First-principles data

Compound, Symmetry, Case, Theory, Remark, Result
RhSi, P2_1/c, "crystal structure from r²SCAN, cell edges a, b, c in order of increasing length", r²SCAN + spin-orbit coupling, -, mean Fermi velocity 3.86 ×10⁵ m/s
the gas-phase dissociative electron attachment e⁻ + MgCp(SMe) → Mg(SMe)⁻ + Cp, -, -, ωB97M-V//ωB97X-D3(BJ), not checked against measurements, thermochemical threshold energy at 0 K 2.18 eV
O vacancy in amorphous In–Zn–O with a cation ratio In:Zn of 1:2, -, average over sites, HSE06 (relaxed in HSE06), "a learned potential made the glass; not checked against measurements; the RPA puts such levels lower in energy; leaves out sites that trap nothing, so probably too deep for the whole film; some of its traps are shallow in r2SCAN, and may ionise in a larger cell", "transition level below conduction band (+2/0) -0.22 eV; transition level below conduction band (+2/0, with both charges kept at one site) -0.07 eV"
Co_Al substitutional defect at the coincidence-site interface of RuAl(110) and TiN(111) with Ti termination of TiN, -, "interfacial solute density of one atom per 1.64 nm², 13:21 surface cells in coincidence at 11.3°, TiN side strained by 1.7% and -1.2%", r2SCAN, "this method missed its lab check; an idealized interface, with no sites tried inside the TiN; the conductor would break within itself first", Rice-Wang change in the work of separation per solute atom (negative if embrittling) (solute on the TiN fracture surface) 2.28 eV; change in the work of separation per area (solute on the TiN fracture surface) 0.22 J/m²
gaseous Sn(NHMe)4, -, name: tetrakis(methylamido)tin, binary-encounter-Bethe (BEB) theory on Hartree-Fock orbitals with an ωB97M-V threshold, not checked against measurements, peak total electron-impact ionization cross section 24.6 Å²; electron energy at the peak of the ionization cross section 74 eV
"single Au adatom on bare α-quartz SiO2(0001), closed by siloxane bridges", -, -, r²SCAN+rVV10, -, distance to the nearest O atom (at the easiest hop's saddle) 2.98 Å; height above the clean surface's outermost atom (at the easiest hop's saddle) 2.59 Å; Bader charge (at the easiest hop's saddle) 0.01 e; magnitude of its Hirshfeld spin moment (at the easiest hop's saddle) 0.90 μB
planar-constrained hexagonal h-GaN with 4.17% of the cations replaced by Mg and 4.17% by Ti, -, "zero external stress, random alloy modelled by one Ga44Mg2Ti2N48 SQS", HSE06 on r²SCAN+rVV10 geometries, not checked against measurements, energy relative to the wurtzite phase 427.1 meV per formula unit
Al3Sc, Pm-3m, "Ta on Al's site at the antiphase boundary on (111), with a shift of 1/2[1-10]", r²SCAN (VASP), not checked against measurements, "segregation energy (on the site nearest the fault plane, negative if bound) -0.196 eV; segregation energy (on the lowest site near the fault, negative if bound) -1.440 eV; change in the fault energy per 1% of sites (of the Al sites, estimated for a dilute random solution) -18.1 mJ/m²"
211 MAX phase Ti2AlC, -, -, RPBE + Boltzmann transport, the same calculation in r2SCAN missed its lab check, phonon-limited resistivity at 295 K (along a) 9.09 μΩ cm; phonon-limited resistivity at 295 K (along c) 37.0 μΩ cm; phonon-limited resistivity at 295 K (averaged over directions) 12.1 μΩ cm
EtSH adsorbed on β-Si3N4(0001) with 6.0 F and 6.0 NH per nm², -, "molecular adsorbate, areal density 0.67 nm⁻²", rev-vdW-DF2//r²SCAN+rVV10, not checked against measurements, adsorption energy (negative if bound) -0.40 eV
periclase (MgO), -, "N_O, charge state -1, free-carrier scattering neglected, defect concentration 1 × 10²⁰ cm⁻³", HSE06 (partly with r²SCAN force constants) + T-matrix and Boltzmann transport, the same calculation in r2SCAN missed its lab check on dopants that give free carriers; the defect's scattering is probably a little low, reduction of the lattice thermal conductivity at 300 K 5.2 %; added thermal resistivity at 300 K 0.99 m K/kW
hexagonal La2O3, P-3m1, "Sn migration by the vacancy mechanism, path: the lowest for long-range travel within one plane, on La's site, paired with a vacancy of La, charge -2", r2SCAN, a rival form or path lies close; depends on the cell's size; not checked against measurements, lowest principal value of the saddle's elastic dipole less the ground state's orientation average (positive if it expands the crystal) 1.8 eV; middle principal value of the saddle's elastic dipole less the ground state's orientation average (positive if it expands the crystal) 11.3 eV; highest principal value of the saddle's elastic dipole less the ground state's orientation average (positive if it expands the crystal) 18.6 eV
OsSi, Pm-3m, Si vacancy, r²SCAN + dilute-defect thermodynamics, this method missed its lab check on diffusion in compounds; uses lower magnetic states in which it wasn't relaxed, effective (Arrhenius) formation energy at 300 °C (stoichiometric crystal) 0.89 eV; effective (Arrhenius) formation energy at 300 °C (0.2 at.% excess Os) 0.00 eV; effective (Arrhenius) formation energy at 300 °C (0.2 at.% excess Si) 1.78 eV
wurtzite InN, P6_3mc, C_In, DD-RSH-CAM, -, "distance from the C atom to its nearest neighbour, N (charge +1) 1.41 Å; displacement of the C atom from the lattice site (charge +1) 0.69 Å"
gas-phase reaction Li(OMe) → LiH + HCHO, -, -, r²SCAN-D4//PBE0-D3(BJ), not checked against measurements; the saddle lies below the separated products, activation enthalpy at 298 K (one step) 167.1 kJ/mol
diamond-cubic Ge, -, "V_Ge–Bi_Ge, total magnetic moment 1 μB for q = -2 and 0 μB for q = -3", DD-r²SCAN, "depends on the cell's size; such barriers missed their lab check, and real ones can be far lower", classical capture barrier from the configuration-coordinate curves (electron capture at charge -2) 0.04 eV; Marcus capture barrier (electron capture at charge -2) 0.08 eV; Marcus capture barrier (hole capture at charge -3) 1.76 eV
gas-phase dissociation 2-C4F6 → CF3CC + CF3, -, parent molecule: hexafluoro-2-butyne, CCSD(T)//ωB97X-D3(BJ), not checked against measurements, bond dissociation energy at 0 K 5.34 eV
a-In–Ga–Zn–O with cation ratio In:Ga:Zn = 4:2:3, -, "Ga atom (bonded to 4 O at 1.81 to 1.89 Å), pristine, quenched model 4", LAK on r²SCAN geometries, such values missed their lab check; a learned potential made the glass, quadrupole coupling C_Q of ⁷¹Ga -18.9 MHz
anatase TiO2, I41/amd, "As on O's site, with the pure elements as reservoirs", rev-vdW-DF2 with HSE06 band edges, not checked against measurements, formation energy with Fermi level in mid gap 0.36 eV; most stable charge with Fermi level in mid gap 5 e
clean Ru(0001) surface, -, "reaction Hf(NMe2)4 → C8H23HfN4* + H* (by C-H scission; Hf(NMe2)4 = tetrakis(dimethylamido)hafnium) at a full inhibitor layer of N,N-dimethylaniline (bound by PhNMe2 → C8H10N* + ½ H2; 1.9 per nm²), 1.57 nm² supercell", r²SCAN+rVV10, "not checked against measurements; the inhibitors move aside, over an unknown barrier", "transition-state energy (relative to the separated reactants) 0.52 eV; activation barrier (from the adsorbed state) 1.46 eV; shift of the transition-state energy by the inhibitor (inhibited less uninhibited surface, each at its best site) 4.10 eV; reaction energy (from the separated reactants to the adsorbed products) 0.05 eV"
a-InGaZnO4, -, "O atom (bonded to 4 Zn; 2.83 Å from the defect) at interstitial H (charge -1; as H on metal; nearest metals Zn at 1.7 Å, Zn at 1.7 Å, Zn at 2.6 Å, Zn at 2.8 Å and Zn at 3.3 Å)", LAK on r²SCAN geometries, such values missed their lab check; a learned potential made the glass; usually not the lowest form at this charge; includes a lasting rearrangement of the glass, quadrupole coupling C_Q of ¹⁷O 2.69 MHz
clean (100) surface of silicon with p(2×2) ordering of buckled dimers, -, "Si atom (in C3H9OSi; bonded to O and 3 C) of reacted SiMe3(OMe) (split into C3H9OSi (on Si) and CH3 (on Si)), adsorbed at an areal density of 0.85/nm²", r²SCAN ΔSCF on r²SCAN+rVV10 geometries, "its lab check passed, but had no case like this; other products may be lower", "core-level Si 2p3/2 binding energy (from the vacuum level of the adsorbate-free surface, calibrated to one measured line) 105.97 eV; core-level Si 2p3/2 binding-energy shift (relative to the substrate's own line) 1.72 eV; initial-state part of the Si 2p3/2 shift (relative to the substrate's own line) -0.07 eV; final-state (screening) part of the Si 2p3/2 shift (relative to the substrate's own line) 1.79 eV"
the reaction Si2Cl6* → 2 SiCl3* on Si-terminated PtSi(011) (axes b < a < c), -, -, harmonic transition-state theory on RPBE//rev-vdW-DF2, DFT didn't follow the whole path, "log10 of the backward rate constant in s⁻¹ (300 °C, per site at unit coverages) -8.5; log10 of the reaction probability per collision from the gas (300 °C) -16.2"
the gas-phase reaction SiH2I2 → SiHI + HI, -, -, optB88-vdW//PBE0-D3(BJ), not checked against measurements, reaction enthalpy at 298 K 236.3 kJ/mol